1. HgMn<sub>6</sub>Sm<sub>12</sub> in Im-3, #204: PBE lattice constant a 9.911 Å
2. Ti2C in Fd-3m, -2% biaxial strain in the (001) plane: PBE V/N 13 Å^3/atom
3. rhenium trioxide (ReO<sub>3</sub>) in P6<sub>3</sub>22, #182: r2SCAN electronic DOS in a window of about ±0.2 eV centered on the Fermi energy 0.210 states/eV per atom
4. Mo<sub>2</sub>Ti<sub>2</sub>SeTe<sub>7</sub> in P3m1, #156: rev-vdW-DF2 V/N 26 Å^3/atom